First-principles data

| Crystal | Symmetry | System | Theory | Remark | Result |
|---|---|---|---|---|---|
| Hf2NbGe | P4/mmm | - | DFT (PBEsol) | - | elastic tensor component C13 95.09 GPa; elastic tensor component C33 227.3 GPa; elastic tensor component C44 74.08 GPa; isotropic Poisson ratio (VRH) 0.328; polycrystalline longitudinal elastic wave velocity v_l 4.269 km s⁻¹; polycrystalline transverse sound velocity 2.158 km s⁻¹ |
| MnGa | R-3m | Mn-site Mo (site 1 of 3), 1 in 13 | r2SCAN meta-GGA | doubtful | N(E) within ~0.4 eV of E_F 0.589 states/eV per atom; spin polarisation of the electronic states near the Fermi level -31.84 %; net magnetic moment of the simulation cell (spin only) 36.14 μB; highest spin moment of any atom 3.367 μB |
| ordered Ba0.5Sr0.5Te | R-3m | (10-10) slab, 8.3 Å film | HSE06 hybrid DFT | - | avg. NN distance r_NN 3.224 Å; film thickness t from the outermost nuclear positions 7.990 Å; shortest nearest-neighbor distance 3.052 Å |
| Na3HoCl6 | P21/c | (010) slab, 3.6 Å film | HSE03 | - | total magnetic moment per atom 0.4 μB per atom |